Computed values

rev-vdW-DF2 predicts that the RhCl3 adsorbate on Rh(211) (remark: this method missed its lab check; some starts fell apart, so it may be short-lived) has an adsorption energy, with more negative values meaning stronger binding of -6.21 eV and an E_f [reference phases: Rh(s), HCl(g), H2(g)] of -3.56 eV.